Q: What does EAM (force field) give for A15 Ta₃Au (Pm3̄n, cubic) (-1% biaxial strain in the (001) plane)?
A: The strain energy E_s is 3.703 meV/atom and the direction-averaged in-plane stress σ_ip (positive for tension) is -3.161 GPa.

Task: estimate the HSE06 result for WInO₄ (Cmmm, orthorhombic) (+3% biaxial strain in the (001) plane).
Answer: strain energy E_s 22.64 meV/atom and direction-averaged in-plane stress σ_ip (positive for tension) 10.01 GPa

Q: What does MACE-MPA-0 (machine-learned potential) give for SrZn₂GaSi (I4mm, tetragonal) (+2.4% uniaxial strain along [100])?
A: The strain energy E_s is 2.980 meV/atom and the uniaxial normal stress (compression negative) is 1.945 GPa.

Task: estimate the LDA result for BeAl2Te3Se (P1) (+3% uniaxial strain along [100], other dimensions held).
Answer: strain energy E_s 4.568 meV/atom and uniaxial normal stress (compression negative) 1.904 GPa

Task: estimate the PBEsol result for Cd5Hg2S6Se (Imm2) (-2% uniaxial strain along [100]).
Answer: strain energy E_s 1.545 meV/atom and uniaxial normal stress (compression negative) -0.970 GPa

Task: estimate the PET-MAD-S 1.6 (machine-learned potential) result for ordered Sn₀.₁Ge₀.₃Si₀.₆ (Imm2, orthorhombic) (+1.5% biaxial strain in the (100) plane).
Answer: strain energy E_s 5.001 meV/atom and direction-averaged in-plane stress σ_ip (positive for tension) 2.331 GPa

Task: estimate the PBEsol result for ordered Mg₀.₅Cd₀.₂₅Zn₀.₂₅O (P4mm, tetragonal) (-4.5% biaxial strain in the (001) plane, other dimensions held).
Answer: strain energy E_s 58.76 meV/atom and direction-averaged in-plane stress σ_ip (positive for tension) -21.39 GPa

Q: What does PBEsol give for Sr₂HfO₄ (Pbam, orthorhombic) (+1.5% biaxial strain in the (001) plane)?
A: The strain energy E_s is 4.913 meV/atom and the direction-averaged in-plane stress σ_ip (positive for tension) is 3.530 GPa.

Q: What does SevenNet-l3i5 (machine-learned potential) give for LuCuO₂ (P6₃/mmc, hexagonal) (-1.5% biaxial strain in the (10-10) plane, other dimensions held)?
A: The strain energy E_s is 6.901 meV/atom and the direction-averaged in-plane stress σ_ip (positive for tension) is -5.252 GPa.

Task: estimate the HISS result for Sr4Sc4In3Ga (I4mm) (-2% uniaxial strain along [110]).
Answer: strain energy E_s 2.986 meV/atom and uniaxial normal stress (compression negative) -1.476 GPa

Q: What does PET-OMAD-S+D3(BJ) (machine-learned potential) give for Cs₂SrF₄ (I4/mmm, tetragonal) (-0.5% biaxial strain in the (001) plane)?
A: The strain energy E_s is 0.292 meV/atom and the direction-averaged in-plane stress σ_ip (positive for tension) is -0.420 GPa.

Task: estimate the r2SCAN result for K₂CaSn₂S₄ (C2/m, monoclinic) (+3.6% biaxial strain in the (100) plane).
Answer: strain energy E_s 7.093 meV/atom and direction-averaged in-plane stress σ_ip (positive for tension) 0.975 GPa

Q: What does r2SCAN give for Sr3Al2As3P (C2) (+2.4% uniaxial strain along [100], other dimensions held)?
A: The strain energy E_s is 4.305 meV/atom and the uniaxial normal stress (compression negative) is 2.084 GPa.

Task: estimate the mBEEF result for PbSi₄C (Imm2, orthorhombic) (-3.6% uniaxial strain along [010], other dimensions held) (remark: doubtful).
Answer: strain energy E_s 15.04 meV/atom

Q: What does PET-MAD-S 1.6 (machine-learned potential) give for ordered Ta₅Mo₀.₅W₀.₅ (C2/m, monoclinic) (+1.5% biaxial strain in the (001) plane, other dimensions held)?
A: The strain energy E_s is 7.880 meV/atom and the direction-averaged in-plane stress σ_ip (positive for tension) is 4.721 GPa.

Q: What does rVV10 give for lead(II) oxide (Pnma, orthorhombic) (-1% biaxial strain in the (100) plane)?
A: The strain energy E_s is 0.741 meV/atom and the direction-averaged in-plane stress σ_ip (positive for tension) is -0.646 GPa.

Q: What does r2SCAN give for zinc-blende boron phosphide (F4̄3m, cubic) (-2.4% biaxial strain in the (111) plane)?
A: The strain energy E_s is 20.96 meV/atom and the direction-averaged in-plane stress σ_ip (positive for tension) is -12.40 GPa.

Task: estimate the r²SCAN+D3(BJ) result for Al2S3 (C2/m) (-1% biaxial strain in the (001) plane).
Answer: strain energy E_s 1.839 meV/atom and direction-averaged in-plane stress σ_ip (positive for tension) -1.347 GPa

Q: What does LDA give for Ga₂AlPAs₂ (I4̄m2, tetragonal) (-0.8% biaxial strain in the (001) plane)?
A: The strain energy E_s is 1.135 meV/atom and the direction-averaged in-plane stress σ_ip (positive for tension) is -1.028 GPa.

Task: estimate the r²SCAN+D3(BJ) result for InGa2Te2Se (Cm) (-3% biaxial strain in the (001) plane).
Answer: strain energy E_s 8.803 meV/atom and direction-averaged in-plane stress σ_ip (positive for tension) -1.409 GPa

Task: estimate the PBEsol result for RbKCaH₄ (I4mm, tetragonal) (+1.8% shear strain between [001] and [100]).
Answer: strain energy E_s 0.232 meV/atom and shear stress component 0.209 GPa

Q: What does rSCAN give for GaAl₂P₂As (P3m1, trigonal) (+2% uniaxial strain along [11-20], other dimensions held)?
A: The strain energy E_s is 4.119 meV/atom and the uniaxial normal stress (compression negative) is 3.092 GPa.

Q: What does optB86b-vdW give for SnBi₂Se₂Te₂ (R3m, rhombohedral) (+1.6% biaxial strain in the (0001) plane, other dimensions held)?
A: The strain energy E_s is 4.457 meV/atom and the direction-averaged in-plane stress σ_ip (positive for tension) is 1.447 GPa.

Q: What does BEEF-vdW give for In₄As₂NP (Cm, monoclinic) (+3% uniaxial strain along [001])?
A: The strain energy E_s is 4.705 meV/atom and the uniaxial normal stress (compression negative) is 2.044 GPa.